First-principles data

amorphous InGaZnO4 with 6.9 OH per nm², surface Ga atom (bonded to H and 3 O; 1.0 Å below the adsorbate-free surface's top heavy atom) beside reacted B2H6 (split into B2H5 (on O) and H (on Ga)), coverage 0.86 per nm²
functional: PBEsol ΔSCF on r2SCAN+rVV10 geometries
remark: its lab check passed, but had no case like this; one small patch, and a learned potential made the glass; the surface is metastable, as it has a lower form; its calibration, in a metal, may not carry over; other products may be lower
Ga 2p3/2 BE (vs. E_vac of the adsorbate-free surface, one-point calibration to experiment): 1121.78 eV

Ca-doped polar orthorhombic Hf0.5Zr0.5O2 (Pca2₁) with Ca on 3.12% of cation sites and charge-compensating vacancies on 1.56% of O sites, film constrained in plane to the (001) net of the polar phase, biaxially strained by -1%, own lowest-energy orientation, alloy modeled by one Zr16Hf15CaO63 SQS
functional: r2SCAN+rVV10
remark: not checked against measurements
total energy difference with respect to the Pca2_1 ferroelectric film: 0.0 meV per formula unit

the reaction MoO(NH3)Cl* → MoO(NH2)Cl* + H* on Mo/N-terminated β-Mo2N(001)
functional: harmonic transition-state theory on RPBE//rev-vdW-DF2
lg(k_fwd/s⁻¹) at 200 °C: -0.5
lg(k_fwd/s⁻¹) at 300 °C: 1.7
lg(k_fwd/s⁻¹) at 400 °C: 3.3
log10(k_rev/s⁻¹) at 300 °C, per site at unit coverages: -0.6

the gas-phase dissociative electron attachment e⁻ + GaCl2I → GaClI⁻ + Cl
functional: CCSD(T)//ωB97X-D3(BJ)
remark: not checked against measurements
thermochemical threshold E_th(0 K): 0.92 eV

isolated system of one neutral magnesium atom and one neutral cadmium atom, lowest electronic state found, head-on collision, vs. center-of-mass energy
functional: scalar-relativistic MP2
remark: not checked against measurements
apsis of the collision at 1 eV: 2.340 Å
apsis of the collision at 3 eV: 1.999 Å
apsis of the collision at 10 eV: 1.613 Å
apsis of the collision at 30 eV: 1.295 Å
apsis of the collision at 100 eV: 1.008 Å
apsis of the collision at 300 eV: 0.757 Å

SiCl3N(CH3)2 on the Si-terminated PtSi(011) surface (axes b < a < c)
functional: detailed balance with unit sticking on rev-vdW-DF2
remark: this method missed its lab check on binding energies
log10 k_des (s⁻¹) at 200 °C: 10.0
log10 k_des (s⁻¹) at 300 °C: 11.5
log10 k_des (s⁻¹) at 400 °C: 12.5

bond breaking in a free CdS molecule to give neutral Cd and S atoms
functional: B2GP-PLYP-D3(BJ)//ωB97X-D3(BJ)
remark: not checked against measurements
BDE(0 K): 0.99 eV

gas-phase reaction Rh(MeCp)(C4H6) → Rh(C4H6) + MeCp, C4H6: butadiene
functional: a collision-limit estimate on ωB97M-V//PBE0-D3(BJ)
remark: not checked against measurements; unsure, as CCSD(T) disagrees
log10(k∞,max/s⁻¹) at 200 °C: -24.5
log10(k∞,max/s⁻¹) at 300 °C: -16.6
log10(k∞,max/s⁻¹) at 400 °C: -11.0

the gas-phase dissociation Cu(CO) → Cu + CO
functional: B2GP-PLYP-D3(BJ)//ωB97X-D3(BJ)
remark: not checked against measurements
BDE(0 K): 0.45 eV

wurtzite AlN with Be replacing Al at the 180° domain wall on (10-10), zigzag inversion domain boundary (IDB*), charge state q = -1, one defect per 185 Å² of wall, planar wall motion
functional: LDA on r2SCAN+rVV10 geometries
remark: not checked against measurements; uncorrected for its images' field, which can attract the wall
energy barrier for the domain wall to step through the defect in the easier direction: 5.233 eV
barrier to the wall stepping through the defect in the less favourable direction: 5.412 eV
overall DW propagation barrier across the defect site (easier direction): 5.940 eV
E_a for domain-wall motion past the defect (overall, hard direction): 5.940 eV

gas-phase reaction SiCl3(dmp) → SiCl3 + dmp, dmp: 3-dimethylaminopropyl
functional: r2SCAN-D4//PBE0-D3(BJ)
remark: not checked against measurements
ΔH_diss(298 K) of the bond: 349.2 kJ/mol

amorphous SiO2 with 1.4 free OH per nm², ligand transfer O* + SOCl2 → O-SOCl* + Cl*, which hands Cl to a top Si atom (originally bonded to 4 O), simulation cell with a 1.45 nm² cross-section parallel to the surface
functional: r2SCAN+rVV10
remark: not checked against measurements; one patch of a glass that a learned potential made; the site is in a strained three-membered ring; the surface is metastable, as it has a lower form
adsorption energy of the unreacted molecule (negative = exothermic): -0.75 eV
energy change from the separated reactants to the product: -1.38 eV

wz-Al0.75Sc0.25N with a cation-site Y concentration of 2.08%, stress-free, Al35Sc12YN48 SQS supercell, one configuration
functional: r2SCAN+rVV10
piezoelectrically stiffened longitudinal sound velocity along the c axis: 9.24 km/s

adsorbed bismuth cluster of 5 atoms on clean monoclinic HfO2(-111), unreacted on the surface
functional: DFT (PBEsol)
remark: the same calculation in r2SCAN+rVV10 missed its lab check
energy of the heaped or upright form less the flat-lying form: -0.65 eV

process GeF(OH)2(g) + e⁻ → Ge(OH)2(g) + F⁺(g) + 2e⁻
functional: CCSD(T)//ωB97X-D3(BJ)
remark: not checked against measurements
thermochemical threshold E_th(0 K): 20.42 eV

N substituting for one Si atom at a depth of 3.1 Å in Si-terminated C54 TiSi2(111), a < b < c setting, N relaxes off-site
functional: r2SCAN+rVV10 on rescaled rev-vdW-DF2 geometries
remark: the same calculation in rev-vdW-DF2 missed its lab check on pure metals; the clean surface is partly reconstructed; a host atom moved far off its site; reference state: metastable, as a structure with a displaced host atom lies lower
impurity segregation energy, E(this site) − E(same site type 4.4 Å deep): -0.23 eV

Cl_i in a-Ga-Zn-O (Ga:Zn = 5:1), at a site where it rests at charge -1 as a chloride ion, with Cl bonded to Zn at 2.26 Å, Ga at 2.49 Å, Zn at 2.76 Å, Fermi level at the conduction band minimum, against ½Cl2
functional: DD-PBE0
remark: a learned potential made the glass; not checked against measurements; one site in one model
formation energy of the defect in the -1 charge state: -1.77 eV

aqueous conversion of [Fe(C2H4NO2)(H2O)4]⁺ (octahedral, quintet, ligand bound by 1 amine N and 1 carboxyl O) to [Fe(C2H4NO2)(H2O)3]⁺ (trigonal bipyramidal, quintet, ligand bound by 1 amine N and 1 carboxyl O), balanced by liquid water; ligand, in any protonation state: glycinate
functional: ωB97M-V/SMD//B3LYP-D4 with no outer waters
remark: not checked against measurements
change in standard Gibbs free energy at 25 °C: 14.7 kJ/mol

the gas-phase dissociation Si(CH2Ph)F3 → Si(CH2Ph)F2 + F
functional: PBE0-D3(BJ)//ωB97X-D3(BJ)
remark: not checked against measurements
BDE(0 K): 6.73 eV

reaction Co(EtCp)2* → Co(cyclo[C(CHCH3)CHCHCHCH])(EtCp)* + H* on Co(0001)
functional: harmonic transition-state theory on rev-vdW-DF2
remark: this method missed its lab check on barriers
lg(k_fwd/s⁻¹) at 200 °C: 7.4
lg(k_fwd/s⁻¹) at 300 °C: 8.5
lg(k_fwd/s⁻¹) at 400 °C: 9.2
log10(k_rev/s⁻¹) at 300 °C, per site at unit coverages: 0.7
log₁₀ of the surface reaction probability per collision from the gas phase at 300 °C: 0.0

gas-phase reaction SeH(tBu) → SeH + tBu
functional: a collision-limit estimate on ωB97M-V//PBE0-D3(BJ)
remark: not checked against measurements
log10(k∞,max/s⁻¹) at 200 °C: -8.6
log10(k∞,max/s⁻¹) at 300 °C: -3.9
log10(k∞,max/s⁻¹) at 400 °C: -0.6

gaseous Ag(N2)⁻, singlet, anion of: (dinitrogen)silver
functional: ωB97X-D3(BJ)
Hirshfeld charge of the silver atom: -0.96 e
Hirshfeld charge on the dinitrogen ligand: -0.04 e

reaction 1/2 [RuCl2(CO)3]2(g) + HCHO(g) → Ru(s) + 4 CO(g) + 2 HCl(g)
functional: ωB97M(2) with measured sublimation enthalpies
remark: the same calculation in ωB97M-V missed its lab check
heat of reaction at 298 K (ΔH): 2.51 eV

1T-hafnium disulfide, molybdenum interstitial
functional: hybrid DFT (HSE06)
remark: a lower state may be missing; a further charge may be stable; this method missed its lab check
maximum stable charge state: 3 e
lowest stable charge state: 0.00 e

wurtzite AlN with Yb replacing Al at the 180° domain wall on (21-30), IDB*, kink density 1 per 2.5 cells, wall displacement via kink migration, charge 0, wall coverage one defect per 82 Å²
functional: r2SCAN+rVV10
minimum bond length at Yb in the minimum-energy configuration at the domain wall: 2.12 Å
q_Bader(Yb) at the most stable domain-wall site: 1.92 e
smallest Yb bond length, lower-energy domain: 2.13 Å
Bader partial charge of the ytterbium atom in its preferred domain: 1.91 e

reaction Ti(Cp)* → Ti(cyclo[CCHCHCHCH])* + H* on Al-terminated Al3Ti(110)
functional: harmonic transition-state theory on optB88-vdW//rev-vdW-DF2
remark: the same calculation in rev-vdW-DF2 missed its lab check on barriers
lg(k_fwd/s⁻¹) at 200 °C: -4.7
lg(k_fwd/s⁻¹) at 300 °C: -1.8
lg(k_fwd/s⁻¹) at 400 °C: 0.3
log10(k_rev/s⁻¹) at 300 °C, per site at unit coverages: 3.5

β-silicon nitride, boron–carbon complex (B(Si)–C(N)), charge +1, spin 1/2, on the N site with 3 Si at a mean 1.73 Å, about C1 symmetry, nucleus: N with 3 Si at 1.73 to 1.74 Å, 2.77 Å from the atom with the most spin
functional: hybrid DFT (HSE06)
nitrogen-14 hyperfine interaction tensor eigenvalue closest to zero: 7.04 MHz
¹⁴N A-tensor eigenvalue of intermediate magnitude: 7.13 MHz
¹⁴N HFC tensor principal value of greatest magnitude: 14.1 MHz
core-polarization contribution to the ¹⁴N isotropic hyperfine coupling constant: -2.07 MHz

unsupported 8-cation-layer ZrO2 (110) slab cleaved from the monoclinic P21/c phase, NH groups replacing surface oxygen one for one, 3 per 39 Å² on each face
functional: HSE06 on r2SCAN+rVV10 geometries
remark: not checked against measurements; sensitive to the arrangement of H
size of the vacuum-level shift from one face to the other: 0.00 eV
ionization potential change ΔI compared with the bare slab (bulk valence band top to vacuum level, both faces averaged): -0.72 eV

gaseous SiHCl, name: chlorosilylene
functional: binary-encounter-Bethe (BEB) theory on Hartree-Fock orbitals with an ωB97M-V threshold
remark: not checked against measurements
Maxwellian electron-impact ionization rate coefficient at T_e = 2 eV: 2.9e-16 m³/s
Maxwellian electron-impact ionization rate coefficient at T_e = 3 eV: 2.1e-15 m³/s
Maxwellian electron-impact ionization rate coefficient at T_e = 5 eV: 1.3e-14 m³/s
Maxwellian electron-impact ionization rate coefficient at T_e = 10 eV: 5.8e-14 m³/s

vitreous Si2N2O, reaction Si-N + H2 → Si-H + H-N of one molecule with one Si-N bond, at one 1.88 Å bond picked for a low transition state and for a low product, with the attacked Si bonded to 4 N, and the leaving N to 3 Si at angles of 89° and 156° to the bond, with the molecule beside it, before it reacts
functional: r2SCAN+rVV10
remark: a learned potential made the glass
Bader charge on the attacked Si atom: 3.02 e
Bader effective charge of the departing N atom: -2.25 e
q_Bader(attacking H of the molecule): 0.04 e
Bader effective charge of the H atom that undergoes transfer: -0.06 e

gas-phase dissociative ionization e⁻ + SnMe2Cl2 → SnMeCl2⁺ + CH3 + 2 e⁻
functional: PBE0-D3(BJ)//ωB97X-D3(BJ)
remark: not checked against measurements
thermochemical threshold E_th(0 K): 10.59 eV

zinc-blende ZnS(110), with one H2S for each top Zn, a third of them split into SH and H, Mo atom (in ClMoO2; bonded to 2 O and Cl, and to S of the surface) of the adsorbed product of the step S-H* + MoO2Cl2 → S-MoO2Cl* + HCl, coverage 0.82 per nm²
functional: r2SCAN on r2SCAN+rVV10 geometries
remark: the surface is metastable, as it has a lower form; the product may have lower forms
Mo Bader charge (ground state): 2.29 e